We ran PBEsol + spin-orbit coupling on rhombohedral CuGeAsTe (R3m) and found that its plasma energy is 2.7 eV, its root mean square Fermi speed is 0.49 ×10⁶ m/s, its coupling weighted logarithmic mean phonon energy is 10 meV, its coupling weighted root mean square phonon energy is 16 meV, its lambda times mean square phonon energy is 78 meV² and its phonon energy below which half of lambda lies is 9.1 meV. When TiN (Fm-3m) is measured, the plasma energy is 7 eV. We ran r2SCAN on rock-salt TiN (Fm-3m) and found that its plasma energy is 7.9 eV, its root mean square Fermi speed is 0.74 ×10⁶ m/s, its states of both spins at Fermi level is 0.41 per eV per atom, its electron phonon coupling lambda is 0.75, its transport electron phonon coupling is 1.03 and its phonon energy below which half of the transport coupling lies is 29 meV.